| crystal | case | functional | remark | initial-state O 1s core-level shift (CLS) from the mean O binding energy in the defect-free film [eV] | initial-state contribution to the O 1s binding energy shift, referenced to the same atom with no defect present [eV] |
|---|---|---|---|---|---|
| InGaZnO4 in the amorphous phase | O atom (bonded to 2 Ga and 1 Zn; 2.86 Å from the defect) at an O vacancy holding one H (charge +1; as H on metal; the missing O was bonded to 1 In, 1 Ga and 1 Zn; nearest metals Ga at 1.8 Å, Zn at 2.1 Å, In at 2.4 Å, Zn at 3.0 Å and Ga at 3.5 Å) | r2SCAN | not checked against measurements; a learned potential made the glass; includes a lasting rearrangement of the glass; without the cell's charged background, about 0.2 eV higher per unit of positive charge; with the core hole its sign may differ | 0.13 | 0.13 |